Calculated properties

the aqueous oxidation of the Ge-H bond of GeH(GeH3)(OH)-H (a cluster model of germanium) by H2O2, 3 further explicit waters, etchant at 1 mol/L, one-step oxidation / ωB97M-V/C-PCM//B3LYP-D4 (remark: this method missed its lab check; the change with temperature is unreliable; B3LYP-D4 and ωB97M-V disagree, so the saddle may be misplaced; probably too high, as this functional overestimates saddles with a long O-O bond; ωB97M-V's barriers for Ge and SiGe are far above those from measured etch rates) / log10(k_Eyring/s⁻¹) per bond at 80 °C with 1 mol/L etchant: -12.9
the aqueous cleavage of the B-O bond of [BF3-OH]⁻ by HF with H3O⁺, 3 further explicit waters, etchant at 1 mol/L, its parts already together, direct path with no adduct / DLPNO-CCSD(T)/CBS//B3LYP-D4 plus ωB97M-V/SMD solvation (remark: this method missed its lab check; the change with temperature is unreliable) / log10 of the pseudo-first-order Eyring rate constant per bond in s⁻¹ at 80 °C and 1 mol/L preassociated etchant: 1.9
cleavage of the Si–Ge bond by aqueous HF2⁻ in the Si(OH)3-GeH3 cluster model of SiGe, 3 further explicit waters, etchant at 1 mol/L, associative path / LC-ωPBE-D3(BJ)/SMD//B3LYP-D4 (remark: this method missed its lab check; the change with temperature is unreliable; ωB97M-V's barriers for Ge and SiGe are far above those from measured etch rates) / log10(k_Eyring/s⁻¹) per bond at 80 °C with 1 mol/L etchant: 1.9
aqueous cleavage of the Sn-O bond of Sn(OH)3-OZn(OH)(H2O)2 (a cluster model of an oxide of In, Ga, Zn or Sn, such as IGZO or ITO) by H2O2 (keeping its O-O bond), 3 further explicit waters, etchant at 1 mol/L, a path on which the metal first binds the new group / LC-ωPBE-D3(BJ)/SMD//B3LYP-D4 (remark: this method missed its lab check; the change with temperature is unreliable; another path, with a much lower barrier, may be taken instead; the metal has fewer neighbors than in many solids, so may react far more easily than its film; the metal may hold too few waters; ωB97M-V's barriers on metals are below measured ones; forms with a further bridge, which can be much lower, were left out) / log10(k_Eyring/s⁻¹) per bond at 80 °C with 1 mol/L etchant: 4.7
Si-H cleavage by H2O(l) in Si(SiH3)2(OH)-H (cluster model for Si), 3 further explicit waters, in pure water, associative path / ωB97M-V/C-PCM//B3LYP-D4 (remark: this method missed its lab check; the change with temperature is unreliable) / decadic logarithm of the Eyring–Polanyi rate per bond in s⁻¹ at 80 °C in neat water: -4.6 / decadic logarithm of the Eyring–Polanyi rate per bond in s⁻¹ at 160 °C in neat water: -2.9
Si-Cl bond breaking on halogen-etched silicon with H2O as the attacking species (Si(SiH3)3-Cl cluster, aq.), 3 further explicit waters, in pure water, associative path / LC-ωPBE-D3(BJ)/SMD//B3LYP-D4 (remark: this method missed its lab check; the change with temperature is unreliable) / decadic logarithm of the Eyring–Polanyi rate per bond in s⁻¹ at 80 °C in neat water: 7.7 / decadic logarithm of the Eyring–Polanyi rate per bond in s⁻¹ at 160 °C in neat water: 7.2
Ge-Si bond oxidation in SiGe (modeled as a Ge(SiH3)F2-SiH3 cluster) by peracetic acid (PAA) in aqueous solution, 3 further explicit waters, etchant at 1 mol/L, multistep oxidation / r2SCAN-D4/SMD//B3LYP-D4 (remark: this method missed its lab check; the change with temperature is unreliable; ωB97M-V's barriers for Ge and SiGe are far above those from measured etch rates) / log10(k_Eyring/s⁻¹) per bond at 80 °C with 1 mol/L etchant: 2.4
cleavage of the Hf–O bond by aqueous OH⁻ in the Hf(OH)3-OHf(OH)3 cluster model of HfO2, no further explicit waters, etchant at 1 mol/L, hydrolysis / PBE0-D3(BJ)/SMD//B3LYP-D4 (remark: this method missed its lab check; the change with temperature is unreliable; the metal has fewer neighbors than in many solids, so may react far more easily than its film; the metal may hold too few waters; with so few waters the separated reactants lie too high, so the etchant seems too reactive; ωB97M-V's barriers on metals are below measured ones; forms with a further bridge, which can be much lower, were left out) / log10(k_Eyring/s⁻¹) per bond at 80 °C with 1 mol/L etchant: -0.5
Ge–Si bond oxidation in GeH2(OH)-SiH3 (SiGe model cluster) by aqueous HO2⁻, 3 further explicit waters, etchant at 1 mol/L, multistep oxidation / LC-ωPBE-D3(BJ)/SMD//B3LYP-D4 (remark: this method missed its lab check; the change with temperature is unreliable; ωB97M-V's barriers for Ge and SiGe are far above those from measured etch rates) / log10(k_Eyring/s⁻¹) per bond at 80 °C with 1 mol/L etchant: 2.6
the aqueous cleavage of the Si-O bond of Si(OH)3-OSiF3 (a cluster model of SiO2) by acid hydrolysis with H3O⁺, 3 further explicit waters, etchant at 1 mol/L, associative path / PBE0-D3(BJ)/SMD//B3LYP-D4 (remark: this method missed its lab check; the change with temperature is unreliable; probably too high, as the hydronium must stay beside the bond) / log10(k_Eyring/s⁻¹) per bond at 80 °C with 1 mol/L etchant: -0.8 / log10(k_Eyring/s⁻¹) per bond at 160 °C with 1 mol/L etchant: 0.0
the aqueous cleavage of the Si-Cl bond of Si(SiH3)3-Cl (a cluster model of silicon after a halogen's etch) by HF2⁻, 3 further explicit waters, etchant at 1 mol/L, direct path with no adduct / r2SCAN-D4/SMD//B3LYP-D4 (remark: this method missed its lab check; the change with temperature is unreliable; rough, as its top isn't a saddle) / log10(k_Eyring/s⁻¹) per bond at 80 °C with 1 mol/L etchant: 2.5
aqueous acid attack by H3O⁺ on cluster-modeled SiO2 (Si(OH)3-OSiH3) with hydrolytic Si-O bond rupture, 3 further explicit waters, etchant at 1 mol/L, associative path / r2SCAN-D4/SMD//B3LYP-D4 (remark: this method missed its lab check; the change with temperature is unreliable; probably too high, as the hydronium must stay beside the bond) / log10(k_Eyring/s⁻¹) per bond at 80 °C with 1 mol/L etchant: -0.8 / log10(k_Eyring/s⁻¹) per bond at 160 °C with 1 mol/L etchant: -0.2